First-principles data

(101)-oriented alpha-cristobalite SiO2 with 4.9 Q3 Si-OH surface sites per nm², band of the Si-O stretch of OH bonded to Si (mixed with the bend of OH bonded to Si; motion of the slab's own bonds; 7 modes per cell) at the reacting site before the step O-H* + Si(nPr)(OMe)3 → O-Si(OMe)3* + C3H8, simulation cell of 1.6 nm² / rev-vdW-DF2 (remark: such values missed their lab check in r2SCAN+rVV10) / intensity-weighted average harmonic wavenumber: 896 cm⁻¹